Simulation summary

monoclinic FePTe4 (space group C2/m) by r2SCAN+rVV10 → ⟨d⟩ from the Te site to its 3 NNs 2.621 Å